Computed values

cubic Cr4Ru8BeSn3 (No. 221) / PBEsol (remark: not the ground state) / volume 14 Å³/atom
AuAg3 (I4/mmm), neutral Ag vacancy (site 2 of 2), 32-atom cell, Au-rich / r²SCAN / defect formation energy 0.8 eV
tetragonal ordered Ga1.5Al1.5N2P (No. 115), point defect C_P, site fraction 1/8 / MACE-MPA-0 (machine-learned potential) / substitution energy 1.0 eV
monoclinic Cd2HgTe3 (No. 5), neutral point defect Cd_i, 24-atom host supercell / LDA / calculated gap between filled and empty levels 0.000 eV